Simulation summary

orthorhombic Ca5Ti4O13 (Cmc21, No. 36) was studied in r2SCAN+rVV10 with PBEsol's Born charges and ε∞ (remark: this method missed its lab check; functionals disagree over twofold along one direction; the cell is polar, so this may be a frozen ferroelectric's response), where its static dielectric constant (at 0 K) equals 173.0.